| Crystal | Space group | Functional | Remark | Formation energy [eV per atom] |
|---|---|---|---|---|
| LiMg2Ag3 | P-3m1 | DFT-PBE | - | -0.2 |
| Cd2TiSnO6 | R3 | DFT-PBE | doubtful: it includes the strain energy of another functional's geometry | -1.8 |
| Sc$_{2}$GaN$_{3}$ | #164 | PET-OMAD-S (machine-learned potential) | - | -1.4 |
| ordered Sn$_{0.25}$Si$_{0.75}$C | #215 | DFT-r2SCAN | - | 0.0 |